DFT results

[rev-vdW-DF2] CN-precovered Ru(0001) (2.0 CN per nm²) with adsorbed CCHCHC, supercell area of 1.02 nm²: d(C_ads–Ru_surf), shortest = 2.00 angstrom, longest C-C bond length in the adsorbate = 1.47 angstrom, intra-adsorbate C–H bond length = 1.09 angstrom